Calculated properties

## HfSi2O6 (C2/c, monoclinic)
r2SCAN results
elongation ratio of the Wulff shape: 1.23
particle flatness (Wulff model): 1.02
relative area of the most exposed facet family in the Wulff construction: 44 %
area-weighted mean surface energy from the Wulff construction: 1.056 J m⁻²
formation energy at a particle size of 5 nm: -3.141 eV/atom
sphericity Ψ of the equilibrium particle shape: 0.86

## Ca4NiGa3 (Pmm2)
r2SCAN+rVV10 results
elongation ratio of the Wulff shape: 1.16
particle flatness (Wulff model): 1.32
relative area of the most exposed facet family in the Wulff construction: 35 %
area-weighted mean surface energy from the Wulff construction: 0.819 J m⁻²
formation energy at a particle size of 5 nm: -0.242 eV/atom
sphericity Ψ of the equilibrium particle shape: 0.90

## Nb2GeC MAX phase
r2SCAN results
elongation ratio of the Wulff shape: 1.2
particle flatness (Wulff model): 1
relative area of the most exposed facet family in the Wulff construction: 45 %
area-weighted mean surface energy from the Wulff construction: 2.07 J m⁻²
formation energy at a particle size of 5 nm: -0.361 eV/atom
sphericity Ψ of the equilibrium particle shape: 0.94

## Sm2CuAs3O (Pnma, orthorhombic)
r2SCAN results
elongation ratio of the Wulff shape: 1.05
particle flatness (Wulff model): 1.022
relative area of the most exposed facet family in the Wulff construction: 27 %
area-weighted mean surface energy from the Wulff construction: 0.95 J m⁻²
formation energy at a particle size of 5 nm: -1.474 eV/atom
sphericity Ψ of the equilibrium particle shape: 0.91

## SrEr2O4 (Pnma, orthorhombic)
r2SCAN results
elongation ratio of the Wulff shape: 1.06
particle flatness (Wulff model): 1.14
relative area of the most exposed facet family in the Wulff construction: 26 %
area-weighted mean surface energy from the Wulff construction: 1.31 J m⁻²
formation energy at a particle size of 5 nm: -3.557 eV/atom
sphericity Ψ of the equilibrium particle shape: 0.937

## Hf5BN4 (I4/m, tetragonal)
r2SCAN+rVV10 results
elongation ratio of the Wulff shape: 1.03
particle flatness (Wulff model): 1
area-weighted mean surface energy from the Wulff construction: 2.093 J m⁻²
formation energy at a particle size of 5 nm: -1.567 eV/atom
sphericity Ψ of the equilibrium particle shape: 0.84

## Ga8Sb7N (F-43m)
r2SCAN+rVV10 results
elongation ratio of the Wulff shape: 1
particle flatness (Wulff model): 1
area-weighted mean surface energy from the Wulff construction: 0.522 J m⁻²
formation energy at a particle size of 5 nm: 0.035 eV/atom
sphericity Ψ of the equilibrium particle shape: 0.95

## V3WSb4O20 (P2, monoclinic)
r2SCAN+rVV10 results
remark: with most of the surface rearranged
elongation ratio of the Wulff shape: 1.19
particle flatness (Wulff model): 1.76
relative area of the most exposed facet family in the Wulff construction: 35 %
area-weighted mean surface energy from the Wulff construction: 0.557 J m⁻²
formation energy at a particle size of 5 nm: -1.760 eV/atom